clean Mo(110) surface, reaction [O]* + Ru(tmm)(CO)3 → [O]Ru(tmm)(CO)2* + CO (Ru(tmm)(CO)3 = tricarbonyl(trimethylenemethane)ruthenium) at a full inhibitor layer of acetic acid (bound by AcOH → C2H3O* + O* + ½ H2; 3.9 per nm²), cell footprint 1.54 nm² by rev-vdW-DF2//r2SCAN+rVV10 (remark: not checked against measurements) => ΔE, separated reactants → adsorbed products 0.29 eV
the reaction C2H2* → 2 CH* on Ru(0001) precovered with 3.9 O per nm², 1.02 nm² cell by rev-vdW-DF2 (remark: not checked against measurements) => ΔE of reaction with adsorbates at infinite separation 0.04 eV